Calculated properties

When a neutral antimony interstitial in Ga₆PSb₅ (space group P3m1, no. 156) (36-atom host supercell, chemical potentials taken from the elemental phases) is calculated with vdW-DF2 (remark: doubtful: it includes the strain energy of another functional's geometry), the formation energy is 3.12 eV.
We ran SevenNet-0 (machine-learned potential) on a neutral scandium-on-yttrium antisite defect (site 2 of 2) in InSc₃Y₂N₆ (space group Pmm2, no. 25) (24-atom host supercell, chemical potentials taken from the elemental phases) and found that its formation energy is -0.49 eV.
When a neutral missing tungsten atom in C14 WBe₂ (space group P6₃/mmc, no. 194) (in the beryllium-rich limit, using a cell of 36 atoms) is calculated with PET-OMAD-S (machine-learned potential), the formation energy is 3.01 eV.
We ran SevenNet-0 (machine-learned potential) on a neutral missing copper atom in Sn₄Cu₃CaO₁₂ (space group Im3̄, no. 204) (40-atom host supercell, chemical potentials taken from the elemental phases) and found that its formation energy is 1.92 eV.
We ran SevenNet-0+D3(BJ) (machine-learned potential) on a neutral lead interstitial in PbZr₃O₈ (space group I4̄2m, no. 121) (24-atom host supercell, chemical potentials taken from the elemental phases) and found that its formation energy is 4.32 eV.
We ran GGA-PBEsol on a neutral missing lanthanum atom in Zn₂AgLa (space group Fm3̄m, no. 225) (32-atom host supercell, chemical potentials taken from the elemental phases) (remark: doubtful) and found that its formation energy is 1.03 eV.
When a neutral Sc vacancy (11-fold site) in Sc5Pd2As (space group Fmmm) (32-atom cell, from the pure elements) is calculated with r2SCAN+SOC (remark: doubtful: it includes the strain energy of another functional's geometry), the formation energy is 2.24 eV.
When a neutral missing boron atom in Ni₈ZrLaB₂ (space group P6/mmm, no. 191) (36-atom host supercell, chemical potentials taken from the elemental phases) is calculated with r²SCAN, the formation energy is 1.13 eV.